First-principles data

HgZn₃Te₄ (P3m1, #156); GGA-PBE; ΔHf -0.36 eV/atom
Eu₂HgBi (Fm3̄m, #225); PET-OMat-S (machine-learned potential); ΔHf -0.72 eV/atom
palladium silicide (P6₃/mmc, #194); SevenNet-0 (machine-learned potential); ΔHf -0.57 eV/atom [experiment: Pd2Si (P-62m): formation enthalpy = -240 kJ/mol (298 K)]
MoTl6 (Fm-3m); vdW-DF (remark: doubtful: it includes the strain energy of another functional's geometry); ΔHf 0.75 eV/atom
Ti₂Pd₂GeSi (Pmn2₁, #31); vdW-DF-C09 (remark: doubtful: it includes the strain energy of another functional's geometry); ΔHf -0.80 eV/atom
CuAu-I-type MnPd; rSCAN (remark: doubtful: it includes the strain energy of another functional's geometry); ΔHf -0.50 eV/atom
zinc-blende SiGe (F4̄3m, #216); optB88-vdW; ΔHf 0.05 eV/atom
Be3Cd2Zn2S7 (R3m); MACE-MPA-0+D3(BJ) (machine-learned potential); ΔHf -0.83 eV/atom
Mn₃CdZn₂ (Cmmm, #65); GGA-PBE (remark: doubtful: it includes the strain energy of another functional's geometry); ΔHf 0.19 eV/atom
PbHCl (P63/mmc); GGA-PBE; ΔHf -0.38 eV/atom
MnAuSb (P4/nmm); GGA-PBE (remark: doubtful: it includes the strain energy of another functional's geometry); ΔHf 0.23 eV/atom
W₃MoSi₈ (C2/m, #12); GGA-PBEsol; ΔHf -0.49 eV/atom